Computed values

| formula | symmetry | system | theory | remark | result |
|---|---|---|---|---|---|
| Cu2HgSnSeS3 | Cm | Co on Sn's site, in the growth that favours it most | r2SCAN with HSE06 band edges | - | defect formation energy of the +1 charge state for E$_F$ at the valence band edge 0.68 eV; defect formation energy of the -1 charge state for E$_F$ at the valence band edge 1.42 eV; defect formation energy of the -2 charge state for E$_F$ at the valence band edge 2.16 eV |
| Ba2MgMoO6 | Fm-3m | Mg vacancy | hybrid DFT (HSE06) | - | (4+/3+) level's depth below the conduction band minimum 2.44 eV |
| Si2N2O | - | H migration by the interstitial mechanism, orthorhombic, charge +1 | DFT (r2SCAN) | this method missed its lab check | ΔE$_m$ ([0 0 1] direction) 1.61 eV |
| ZB InP | - | O interstitial ($\mathrm{O_{i}}$), in the growth regime where the defect forms most readily | r2SCAN+rVV10 with HSE06 band edges | further charges may be stable | defect formation energy of the 0 charge state for E$_F$ at the valence band edge 1.81 eV; defect formation energy of the -2 charge state for E$_F$ at the valence band edge 4.97 eV |